DFT results

Compound, Space group, Functional, Result
pyrochlore scandium pyrosilicate, -, r2SCAN + spin-orbit coupling, r2SCAN gap with the coupling 4.32 eV
ZrBeCd, "Cmcm, #63", r2SCAN, quadrupole coupling size (Be) 0.218 MHz; highest NQR line (Be) 0.118 MHz; field gradient Vzz (Cd) -9.67 ×10²¹ V/m²; field gradient's asymmetry (Cd) 0.35